Simulation summary

According to mBEEF, Ir₂AgCu₃Al₂ in R3m (ε_biax = -2% in the (0001) plane) has a density of electronic states g(E) within roughly 0.2 eV on either side of the Fermi level of 0.426 states/eV per atom. At the MS2 level, Ti₂PSn in P6₃/mmc shows a density of electronic states g(E) within roughly 0.2 eV on either side of the Fermi level of 0.808 states/eV per atom.